First-principles data

With rVV10, we obtain for Nb₂Sn₃Te₁₀ (C2/m, monoclinic) a volume of 31.8 Å³ per atom.